First-principles data

AuCuI₂ [R3m] was studied in PET-OMat-S (machine-learned potential), where its incompressibility equals 35 GPa.
Within DFT (PBE), PdCoSi₂ [P4/mmm] is found to have a formation energy per atom of -0.30 eV atom⁻¹.
Fe₅Co₂ [Fmmm] (ε_biax = +1.6% in the (001) plane) was studied in DFT (r2SCAN), where its net magnetization equals 2.42 Bohr magnetons per atom.
Within rev-vdW-DF2, Al₂B₃N₄P [Cm] is found to have a hole conductivity effective mass (directional harmonic mean) of 0.406 m0.
CuPb4Se4S4 [R3m] (+2.4% biaxial strain in the (0001) plane, other dimensions held) was studied in DFT (PBE), where its mean nearest-neighbour (NN) spacing equals 2.613 angstrom, its distance from selenium to the closest atom in its first coordination shell equals 2.506 angstrom and its longest Se bond length in the first coordination shell equals 2.857 angstrom.
Within GFN1-xTB (tight binding), NbWS₃Se [P3m1] (ε_biax = +1.2% in the (0001) plane) is found to have an E(ε) − E(0) of 2.919 meV/atom and a half-trace of the in-plane stress tensor (compression negative) of 2.093 GPa.
Within DFT (LDA), Cs₂Nb₂I₃Br₃ [Amm2] (under biaxial strain of +1% in the (001) plane, other dimensions fixed) (remark: without LO-TO splitting) is found to have a highest-frequency Γ mode without LO–TO splitting of 294 1/cm.
Within DFT (PBE), Cd3GaN [Pm-3m] (on the lattice of Zn3GaN) is found to have a density of states within about 0.2 eV of the Fermi energy of 0.408 states/eV per atom.
YGdO3 [P3m1] (+2% uniaxial strain along [1-100]) was studied in hybrid DFT (HSE06) (remark: doubtful: the k-points may have missed a band edge, or a crossing of bands), where its calculated band gap Eg equals 5.76 eV.
YZr₂Ni₃Al₃ [Imm2] (ε_biax = -1.2% in the (001) plane) was studied in MACE-MPA-0 (machine-learned potential), where its E(ε) − E(0) equals 2.844 meV/atom and its half-trace of the in-plane stress tensor (compression negative) equals -2.298 GPa.
Ge3C [P3m1] was studied in DFT (r2SCAN), where its density of states within about 0.2 eV of the Fermi energy equals 0.144 states/eV per atom and its mean carrier speed at the Fermi energy equals 4.027 10⁵ m/s.
SnSiGe₂ [P-4m2] ([100] axis strained uniaxially by -2%) was studied in GFN1-xTB (tight binding), where its E(ε) − E(0) equals 2.351 meV/atom and its tension-positive uniaxial stress equals -1.416 GPa.